amorphous HfO2 surface with an OH density of 6.7 nm⁻², reaction O-H* + Hf(NMe2)4 → O-Hf(NMe2)3* + HNMe2 (Hf(NMe2)4 = tetrakis(dimethylamido)hafnium) at a full inhibitor layer of 1-hexyne (bound by BuCCH + OH* → C6H9* + H2O; 5.0 per nm²), cell footprint 1.19 nm² / HSE06-D3(BJ)//r2SCAN+rVV10 (remark: not checked against measurements; from a constrained structure, not a true saddle; one patch of a glass that a learned potential made) / apparent activation energy relative to the separated reactants 4.97 eV / activation barrier relative to the adsorbed state 5.75 eV / change in transition-state energy due to the inhibitor (inhibited − uninhibited, most favorable site on each) 7.03 eV